We ran r²SCAN+rVV10 shifted to the HSE06 gap on ZrRb<sub>2</sub>As<sub>2</sub> (space group Ibam) and found that its calculated onset above band gap is 0.14 eV, its onset of direct absorption at 10 per μm is 1.59 eV, its direct absorption at 589 nm is 15 per μm and its efficiency of an ideal solar cell 0.5 μm thick by direct absorption is 29.3 %.

We ran r²SCAN+U+rVV10 shifted to the HSE06 gap on GaV2Cl6 (space group C2/m) and found that its calculated onset above band gap is 0.50 eV, its onset of direct absorption at 10 per μm is 1.85 eV and its efficiency of an ideal solar cell 0.5 μm thick by direct absorption is 16.4 %.

We ran r²SCAN shifted to the HSE06 gap on NaLiOsCl6 (space group P-31c) and found that its calculated onset above band gap is 0.05 eV, its onset of direct absorption at 10 per μm is 1.68 eV, its direct absorption at 589 nm is 0.67 per μm and its efficiency of an ideal solar cell 0.5 μm thick by direct absorption is 17.7 %.

When monoclinic Cu<sub>2</sub>SiS<sub>3</sub> is calculated with r²SCAN shifted to the HSE06 gap, the calculated onset above band gap is 0.12 eV, the onset of direct absorption at 10 per μm is 2.89 eV, the direct absorption at 589 nm is 0.00 per μm and the efficiency of an ideal solar cell 0.5 μm thick by direct absorption is 11.2 %.

When Ti<sub>2</sub>Ag<sub>2</sub>P<sub>2</sub>S<sub>11</sub> (space group Pnma) is calculated with r²SCAN+rVV10 shifted to the HSE06 gap, the calculated onset above band gap is 0.62 eV, the onset of direct absorption at 10 per μm is 2.65 eV, the direct absorption at 589 nm is 0.25 per μm and the efficiency of an ideal solar cell 0.5 μm thick by direct absorption is 17.0 %.

When KCrP2Se5S2 (space group C2) is calculated with r²SCAN+rVV10 shifted to the HSE06 gap, the calculated onset above band gap is 0.09 eV, the onset of direct absorption at 10 per μm is 2.93 eV, the direct absorption at 589 nm is 0.00 per μm and the efficiency of an ideal solar cell 0.5 μm thick by direct absorption is 9.9 %.

When KTi2Br8 (space group P-1) is calculated with r²SCAN+U+rVV10 shifted to the HSE06 gap, the calculated onset above band gap is 0.20 eV, the onset of direct absorption at 10 per μm is 3.87 eV, the direct absorption at 589 nm is 0.99 per μm and the efficiency of an ideal solar cell 0.5 μm thick by direct absorption is 11.3 %.

We ran r²SCAN shifted to the HSE06 gap on NpNa<sub>5</sub>O<sub>4</sub> (space group C2/m) and found that its calculated onset above band gap is 0.10 eV, its onset of direct absorption at 10 per μm is 1.14 eV, its direct absorption at 589 nm is 21 per μm and its efficiency of an ideal solar cell 0.5 μm thick by direct absorption is 16.6 %.

We ran r²SCAN shifted to the HSE06 gap on YLi<sub>2</sub>NaAs<sub>2</sub> (space group P-3m1) and found that its calculated onset above band gap is 1.12 eV, its onset of direct absorption at 10 per μm is 2.05 eV, its direct absorption at 589 nm is 16 per μm and its efficiency of an ideal solar cell 0.5 μm thick by direct absorption is 7.4 %.

When ZnHoPO (space group R-3m) is calculated with r²SCAN shifted to the HSE06 gap (remark: 4f levels left out), the calculated onset above band gap is 0.83 eV, the onset of direct absorption at 10 per μm is 3.44 eV, the direct absorption at 589 nm is 0.071 per μm and the efficiency of an ideal solar cell 0.5 μm thick by direct absorption is 8.0 %.

When SnAlCaH (space group P3m1) is calculated with r²SCAN shifted to the HSE06 gap, the calculated onset above band gap is 0.77 eV, the onset of direct absorption at 10 per μm is 1.98 eV, the direct absorption at 589 nm is 15 per μm and the efficiency of an ideal solar cell 0.5 μm thick by direct absorption is 12.7 %.

When WH<sub>2</sub>Br<sub>6</sub> (space group C2/c) is calculated with r²SCAN+U+rVV10 shifted to the HSE06 gap, the calculated onset above band gap is 0.60 eV, the onset of direct absorption at 10 per μm is 2.40 eV, the direct absorption at 589 nm is 1.8 per μm and the efficiency of an ideal solar cell 0.5 μm thick by direct absorption is 18.7 %.

When ZnEuH<sub>4</sub> (space group Pnma) is calculated with r²SCAN shifted to the HSE06 gap, the calculated onset above band gap is 0.01 eV, the onset of direct absorption at 10 per μm is 1.97 eV, the direct absorption at 589 nm is 21 per μm and the efficiency of an ideal solar cell 0.5 μm thick by direct absorption is 25.3 %.

When VCu<sub>3</sub>O<sub>4</sub> (space group I-42m) is calculated with r²SCAN shifted to the HSE06 gap, the calculated onset above band gap is 0.62 eV, the onset of direct absorption at 10 per μm is 2.67 eV, the direct absorption at 589 nm is 0.45 per μm and the efficiency of an ideal solar cell 0.5 μm thick by direct absorption is 13.6 %.

When Cs2PbUS4 (space group P2/m) is calculated with r²SCAN+rVV10 shifted to the HSE06 gap, the calculated onset above band gap is 0.34 eV, the onset of direct absorption at 10 per μm is 3.03 eV, the direct absorption at 589 nm is 0.00 per μm and the efficiency of an ideal solar cell 0.5 μm thick by direct absorption is 8.2 %.

When LaSiAs<sub>3</sub> (space group Pna2<sub>1</sub>) is calculated with r²SCAN shifted to the HSE06 gap, the calculated onset above band gap is 0.85 eV, the onset of direct absorption at 10 per μm is 1.89 eV, the direct absorption at 589 nm is 13 per μm and the efficiency of an ideal solar cell 0.5 μm thick by direct absorption is 4.0 %.

We ran r²SCAN+rVV10 shifted to the HSE06 gap on BiBaLiS<sub>3</sub> (space group P2<sub>1</sub>/m) and found that its calculated onset above band gap is 0.18 eV, its onset of direct absorption at 10 per μm is 3.33 eV, its direct absorption at 589 nm is 0.00 per μm and its efficiency of an ideal solar cell 0.5 μm thick by direct absorption is 9.0 %.

We ran r²SCAN+rVV10 shifted to the HSE06 gap on Rb4Au2BiSb (space group Amm2) and found that its calculated onset above band gap is 0.32 eV, its onset of direct absorption at 10 per μm is 2.24 eV, its direct absorption at 589 nm is 1.9 per μm and its efficiency of an ideal solar cell 0.5 μm thick by direct absorption is 22.1 %.

When Sn3GeO5 (space group P21) is calculated with r²SCAN shifted to the HSE06 gap, the calculated onset above band gap is 0.51 eV, the onset of direct absorption at 10 per μm is 3.08 eV, the direct absorption at 589 nm is 0.00 per μm and the efficiency of an ideal solar cell 0.5 μm thick by direct absorption is 5.9 %.

We ran r²SCAN+rVV10 shifted to the HSE06 gap on SnTl<sub>2</sub>IBrCl<sub>2</sub> (space group I4mm) and found that its calculated onset above band gap is 0.00 eV, its onset of direct absorption at 10 per μm is 2.80 eV, its direct absorption at 589 nm is 7.6 per μm and its efficiency of an ideal solar cell 0.5 μm thick by direct absorption is 26.3 %.

We ran r²SCAN+rVV10 shifted to the HSE06 gap on BiAg<sub>3</sub>Cl<sub>7</sub> (space group Cm) and found that its calculated onset above band gap is 0.00 eV, its onset of direct absorption at 10 per μm is 1.04 eV, its direct absorption at 589 nm is 2.5 per μm and its efficiency of an ideal solar cell 0.5 μm thick by direct absorption is 28.5 %.

When ZrHgI<sub>2</sub> (space group R3m) is calculated with r²SCAN+rVV10 shifted to the HSE06 gap, the calculated onset above band gap is 0.77 eV, the onset of direct absorption at 10 per μm is 1.71 eV, the direct absorption at 589 nm is 56 per μm and the efficiency of an ideal solar cell 0.5 μm thick by direct absorption is 12.6 %.

We ran r²SCAN shifted to the HSE06 gap+SOC on HfTe<sub>5</sub> (space group Cm) and found that its calculated onset above band gap is 0.31 eV, its onset of direct absorption at 10 per μm is 0.90 eV, its direct absorption at 589 nm is 61 per μm and its efficiency of an ideal solar cell 0.5 μm thick by direct absorption is 4.9 %.

We ran r²SCAN shifted to the HSE06 gap+SOC on Ac<sub>2</sub>GeAt<sub>2</sub> (space group R-3m) and found that its calculated onset above band gap is 0.00 eV, its onset of direct absorption at 10 per μm is 0.88 eV, its direct absorption at 589 nm is 18 per μm and its efficiency of an ideal solar cell 0.5 μm thick by direct absorption is 24.3 %.

We ran r²SCAN+rVV10 shifted to the HSE06 gap on NpCuCl6 (space group C2/m, #12) and found that its calculated onset above band gap is 0.03 eV, its onset of direct absorption at 10 per μm is 2.54 eV, its direct absorption at 589 nm is 0.00 per μm and its efficiency of an ideal solar cell 0.5 μm thick by direct absorption is 7.4 %.

When monoclinic PdSe<sub>2</sub> is calculated with r²SCAN shifted to the HSE06 gap, the calculated onset above band gap is 0.05 eV, the onset of direct absorption at 10 per μm is 1.16 eV, the direct absorption at 589 nm is 54 per μm and the efficiency of an ideal solar cell 0.5 μm thick by direct absorption is 22.2 %.

When UPbNa<sub>2</sub>O<sub>6</sub> (space group R3) is calculated with r²SCAN shifted to the HSE06 gap+SOC, the calculated onset above band gap is 0.19 eV, the onset of direct absorption at 10 per μm is 3.41 eV, the direct absorption at 589 nm is 0.00 per μm and the efficiency of an ideal solar cell 0.5 μm thick by direct absorption is 5.8 %.

We ran r²SCAN+rVV10 shifted to the HSE06 gap on C<sub>16</sub>H<sub>12</sub>MnN<sub>2</sub>O<sub>4</sub> (space group P-1) and found that its calculated onset above band gap is 0.04 eV, its onset of direct absorption at 10 per μm is 3.10 eV, its direct absorption at 589 nm is 0.00 per μm and its efficiency of an ideal solar cell 0.5 μm thick by direct absorption is 8.0 %.

When Li3PmTb2Se6 (space group C2/m) is calculated with r²SCAN shifted to the HSE06 gap (remark: 4f levels left out), the calculated onset above band gap is 1.09 eV, the onset of direct absorption at 10 per μm is 3.41 eV, the direct absorption at 589 nm is 0.00 per μm and the efficiency of an ideal solar cell 0.5 μm thick by direct absorption is 1.4 %.

We ran r²SCAN+rVV10 shifted to the HSE06 gap on PaCsBr<sub>4</sub> (space group C2/m) and found that its calculated onset above band gap is 0.88 eV, its onset of direct absorption at 10 per μm is 3.41 eV, its direct absorption at 589 nm is 1.7 per μm and its efficiency of an ideal solar cell 0.5 μm thick by direct absorption is 5.5 %.

We ran r²SCAN+rVV10 shifted to the HSE06 gap on ordered Mg<sub>0.75</sub>Hg<sub>0.25</sub>Se (space group Pmn2<sub>1</sub>) and found that its calculated onset above band gap is 0.04 eV, its onset of direct absorption at 10 per μm is 3.40 eV, its direct absorption at 589 nm is 0.00 per μm and its efficiency of an ideal solar cell 0.5 μm thick by direct absorption is 10.3 %.

When NpCoCs<sub>2</sub>O<sub>6</sub> (space group I4/mmm) is calculated with r²SCAN+U shifted to the HSE06 gap, the calculated onset above band gap is 0.62 eV, the onset of direct absorption at 10 per μm is 2.69 eV, the direct absorption at 589 nm is 0.011 per μm and the efficiency of an ideal solar cell 0.5 μm thick by direct absorption is 7.9 %.